Calculated properties

PBEsol+D3(BJ) run on hexagonal AlB₃Ga₂N₃P₃ in P-62m, no. 189 finished: average volume per atom = 14.0 Å^3/atom
PBE+D3(BJ) run on rhombohedral Sb₂TiZn in R3m, no. 160 finished: average volume per atom = 23.9 Å^3/atom